Computed values

HISS gives a V_O–NH complex near the m-HfO2(001)/a-SiO2 interface (d = 0.7 Å from interface 1 into m-HfO2) (remark: one site in one model; shallow levels aren't counted; the passivant doesn't stay bonded at the defect; the defect moves or rebonds away from this site; includes a wider rearrangement of the stack; a more oxidized form may be more stable) a stable charge state with the Fermi level at the VBM of monoclinic HfO2 of 6 e and a charge state of lowest formation energy, Fermi level at the CBM of monoclinic HfO2 of -2 e.